Computed values

At the PBEsol level, tetragonal ZrO2 (P4_2/nmc) shows a calculated min. direct gap of 4.066 eV. When ZrO2 (tetragonal, P42/nmc) is measured, the smallest direct gap is 5.87 eV (film, nanostructure, 5 nm layers in Al2O3 nanolaminate, Al2O3 absorption subtracted, optical transmission and reflection).

According to HSE06@PBE, orthorhombic Na2SnAs2 (Ibam) has a calculated min. direct gap of 1.365 eV.